First-principles data

Crystal & System & Method & Remark & Ligand uptake energy (negative = exothermic) [eV] \\
\hline
fluorinated m-HfO$_{2}$($\bar{1}$11) with 18.3 F/nm² & reaction Hf(OCH3)* + F* + Si(CH3)3(OCH3)(g) → Hf(OCH3)2* + SiF(CH3)3(g) at a top Hf atom (originally bonded to 6 F; already out on the surface, 6.3 Å from its lattice site), rebuilt surface structure, A$_{cell}$ = 1.31 nm² & HSE06-D3(BJ)//r2SCAN+rVV10 & not checked against measurements; includes a rearrangement of the surface; the surface has many rebuilt forms, and lower ones may exist; the surface is metastable, as it has a lower form & -0.36 \\